| crystal | space group | case | functional | remark | result |
|---|---|---|---|---|---|
| GaN | - | Pt_Ga center, charge q = -1, electron spin 1, symmetry ≈ C_3v | DD-PBE0 on HSE06 geometries | - | total gallium spin population 0.10 electrons; total nitrogen spin population 0.76 electrons; total platinum spin population 1.14 electrons |
| beta-Ga2O3 | C2/m, no. 12 | (Zn_Ga–Ti_Ga) defect complex, charge state +1, total spin 1/2, Ga sites with CN = 4 (avg. Ga–O 1.84 Å) and CN = 6 (avg. 2.00 Å), point group ≈ C1 | r²SCAN on HSE06 geometries | - | total gallium spin population -0.02 electrons; total oxygen spin population 1.02 electrons; total titanium spin population 0.00 electrons; total zinc spin population 0.01 electrons |
| GaP | - | (H_i–Mg_Ga) defect complex, -1 charge state, S = 1/2, symmetry close to Cs | DD-PBE0 on HSE06 geometries | this charge is never the stable one | total gallium spin population 0.37 electrons; total hydrogen spin population 0.20 electrons; total magnesium spin population 0.03 electrons; total phosphorus spin population 0.40 electrons |
| MgO | - | (H_i–Ga_Mg) defect complex, charge: +1 e, electron spin: 1/2, point group: ~C4v | HSE06 hybrid DFT | this charge is never the stable one | total gallium spin population 0.20 electrons; total hydrogen spin population 0.26 electrons; total magnesium spin population 0.04 electrons; total oxygen spin population 0.50 electrons |